antimony oxybromide (SbOBr) (space group P4/nmm, no. 129) / r2SCAN+D3(BJ) / CBM effective mass 0.36 m_e
3R-copper aluminum oxide, +2% uniaxial strain along [0001], other dimensions held / hybrid DFT (HSE06) / CBM effective mass 0.64 m_e